{"compound": "tungsten vacancy at the silicon/tungsten-terminated (103) face of WSi₂ in the C11b structure", "system": "bulk-truncated surface", "method": "DFT-r2SCAN", "remark": "not checked against measurements; uses lower magnetic states in which it wasn't relaxed; this ideal face wouldn't be stable in equilibrium; may not be converged with the cell's size", "300 °C effective formation energy referred to the bulk crystal at stoichiometry [eV]": -0.82}